First-principles data

Calculations on V segregant at the Σ11 (113)[1-10] STGB in fcc Rh (solute at the Rh site with the most free volume, 1 atom per 0.84 nm²) with DFT-r2SCAN (remark: this method missed its lab check) yield a segregation energy relative to a substitutional site in bulk Rh (negative = favorable segregation) of 0.21 eV.